Computed values

## CH4N2Te in Pnma, orthorhombic
OFR2 results
remark: doubtful
harmonic average of the effective mass of holes over crystal directions: 2.379 mₑ

## Pt8Rh in I4/mmm, tetragonal, +0.75% uniaxial strain along [001]
DFT-HSE06 results
density of states within about 0.2 eV of the Fermi energy: 1.435 states/eV per atom
ΔE vs. the undeformed cell: 0.214 meV atom⁻¹
σ_uniaxial (tensile > 0): 0.661 GPa